Simulation summary

## a single Zn adatom on Ni(111)
RPBE results
nearest-neighbor Ni distance at the lowest-energy site: 2.46 Å
adsorption height at the most stable site, measured from the clean surface's topmost atom: 1.97 Å
Bader charge at the preferred adsorption site: 0.23 e
magnitude of the adatom's Hirshfeld magnetic moment (spin only) at the lowest-energy site: 0.00 Bohr magnetons
hcp versus fcc hollow energy difference, hcp minus fcc: -0.008 eV

## single Cu adatom on 2 ML pseudomorphic Ni/Cu(100)
GGA-PBEsol results
remark: the added element's arrangement is assumed
nearest-neighbor Ni distance at the lowest-energy site: 2.37 Å
adsorption height at the most stable site, measured from the clean surface's topmost atom: 1.52 Å
Bader charge at the preferred adsorption site: 0.02 e
magnitude of the adatom's Hirshfeld magnetic moment (spin only) at the lowest-energy site: 0.01 Bohr magnetons